PBEsol run on diamond-cubic Ge (space group Fd-3m), interstitial As, charge -1 (remark: from a small supercell, whose images affect the defect strongly) finished: distance from As to Ge (the 7th nearest Ge) = 3.19 Å